{"compound": "KCmS2", "space_group": "R-3m", "method": "r2SCAN+rVV10", "K 3p PDOS per atom integrated over occupied states": 6.0, "normalized first moment of the occupied K 3p projected density of states about the VBM [eV]": -12.91, "number of electrons in occupied 6d states per curium atom": 1.8, "number of electrons in occupied 5f states per curium atom": 7.1, "ε_5f − E_VBM (Cm, occupied states) [eV]": -2.06, "S 3p PDOS per atom integrated over occupied states": 4.8}
{"compound": "TiPtGa", "space_group": "P63/mmc", "method": "DFT-r2SCAN", "reflectivity for light of wavelength 450 nm [%]": 49, "reflectivity for light of wavelength 550 nm [%]": 53, "reflectivity for light of wavelength 633 nm [%]": 54, "reflectivity for light of wavelength 650 nm [%]": 54}
{"compound": "K3Ce3HgSe8", "space_group": "C2/m", "method": "r2SCAN+rVV10", "net magnetic moment μ [μB per atom]": 0.07}
{"compound": "Zr2NiC", "space_group": "Cmcm", "method": "DFT-r2SCAN", "first-neighbor distance r(Zr–C) [Å]": 2.27, "nearest-neighbour Ni–Ni distance [Å]": 2.41}
{"compound": "CH4FrN3", "space_group": "Pnma", "method": "r2SCAN+rVV10", "mean atomic volume [Å3/atom]": 11.4}
{"compound": "Ca2BiCrO6", "space_group": "P2_1/m", "method": "DFT-HSE06", "calculated bandgap energy [eV]": 1.87}
{"compound": "double perovskite Sr2YOsO6", "method": "DFT-r2SCAN", "incompressibility [GPa]": 153}
{"compound": "Ba6Rh2Te", "space_group": "P-31m", "method": "DFT-r2SCAN", "Te-site Vzz [×10²¹ V/m²]": 0.25, "EFG asymmetry parameter η at the Te site": 0.00}
{"compound": "Mg3MnSe4", "space_group": "Pmn21", "method": "r2SCAN+rVV10", "Mn 3d PDOS per atom integrated over occupied states": 5.3, "normalized first moment of the occupied Mn 3d projected density of states about the VBM [eV]": -2.23, "Se 4p PDOS per atom integrated over occupied states": 5.4, "normalized first moment of the occupied Se 4p projected density of states about the VBM [eV]": -1.99}
{"compound": "MnFeAl2", "space_group": "Cmmm", "method": "DFT-r2SCAN", "absorption cross section per particle volume (C_abs/V) for a small sphere immersed in water, 400 to 700 nm [μm²/μm³]": 13, "absorption cross section per particle volume (C_abs/V) for a small sphere immersed in water, 700 to 1350 nm [μm²/μm³]": 4.8}
{"compound": "CmTiO4", "space_group": "P2/c", "method": "DFT-r2SCAN", "total moment μ_tot [μB per formula unit]": 6, "magnetic polarization J [T]": 0.97, "spin polarization P at the Fermi energy [%]": 100}
{"compound": "BaCdGeS4", "space_group": "Fdd2", "method": "r2SCAN+rVV10", "E above hull [meV/atom]": 0.0, "cohesive energy Ec [eV per atom]": 4.05, "crystal density [g/cm³]": 4.06, "expt.": "density 4.08 g/cm³ (orthorhombic, calculated from lattice parameters)"}
{"compound": "RbLiPaCl6", "space_group": "P-31c", "method": "r2SCAN+rVV10", "first-neighbor distance r(Li–Cl) [Å]": 2.58, "first-neighbor distance r(Pa–Cl) [Å]": 2.65, "first-neighbor distance r(Rb–Cl) [Å]": 3.23}
{"compound": "YScZn3", "space_group": "C2/m", "method": "DFT-r2SCAN", "g(EF) [per eV per atom]": 0.39}
{"compound": "Ti3WIr2", "space_group": "Cmmm", "method": "DFT-r2SCAN", "remark": "metallic, and in good metals electrons carry most of the heat", "ratio of bulk to shear moduli (K/G)": 2.20, "vl [km s⁻¹]": 5.35, "vt [km s⁻¹]": 2.84, "average sound velocity [km s⁻¹]": 3.18, "Debye temperature θD [K]": 383, "minimum lattice thermal conductivity κ_min [W/mK]": 1.0}
{"compound": "Cu2GeF6", "space_group": "P42/mnm", "method": "DFT-r2SCAN", "reflectivity for light of wavelength 450 nm [%]": 7, "reflectivity for light of wavelength 550 nm [%]": 8, "reflectivity for light of wavelength 633 nm [%]": 8, "reflectivity for light of wavelength 650 nm [%]": 8}